Computed values

## Zn2SeTe [P-4m2], +1.5% [001] uniaxial strain
CHGNet 0.3.0 (machine-learned potential) results
energy relative to the unstrained cell: 0.450 meV/atom
uniaxial stress, positive in tension: 0.295 GPa

## PbRhZrLi [F-43m]
PET-OMAD-S+D3(BJ) (machine-learned potential) results
energy of formation: -0.6 eV per atom

## Li4RaSb2 [R-3m]
HSE06 results
calculated band gap: 1.0 eV

## KTlS2 [P-6m2]
HSE06 results
calculated band gap: 2.2 eV

## ScSi2NbO8 [I-4]
LDA results
remark: doubtful: it includes the strain energy of another functional's geometry
energy of formation: -3.2 eV per atom

## Hg2CdMgSe4 [I-42m]
LDA results
shear modulus (Hill average): 11.67 GPa
Young's modulus (Hill average): 32.79 GPa
elastic constant C11: 67.64 GPa
elastic constant C12: 56.00 GPa
elastic constant C13: 52.55 GPa

## SnSiO4 [P2/c]
BEEF-vdW results
remark: doubtful
hole mass (harmonic mean over directions): 2.192 m_e

## RuWHf2 [P4/mmm]
PBEsol results
elastic constant C13: 138.5 GPa
elastic constant C33: 311.9 GPa
elastic constant C44: 94.18 GPa
Drude plasma energy (mean over directions): 6.725 eV
Drude plasma energy (in the basal plane): 6.949 eV
Drude plasma energy (along c): 6.253 eV

## CrPt2Pd [P4/mmm]
HSE06 results
energy of formation: -0.3 eV per atom

## niobia [C2/m], +0.8% [100] uniaxial strain
SOGGA11 results
remark: doubtful: it relaxed to a cell whose proportions differ from the given one's by over 8%
energy relative to the unstrained cell: -0.030 meV/atom
uniaxial stress, positive in tension: 0.341 GPa

## Al5P3As2 [R3m], under biaxial strain of -1.2% in the (0001) plane
PET-OMat-S (machine-learned potential) results
mean lattice thermal conductivity at 300 K: 43.29 W/(m K)
lattice thermal conductivity across the c axis at 300 K: 50.95 W/(m K)
lattice thermal conductivity along the c axis at 300 K: 27.97 W/(m K)
mean lattice thermal conductivity at 300 K with a single isotope of each element: 43.29 W/(m K)

## Fe2Sr2OS2Br2 [I4/mmm]
r2SCAN results
remark: without LO-TO splitting
top optical phonon: 319 cm⁻¹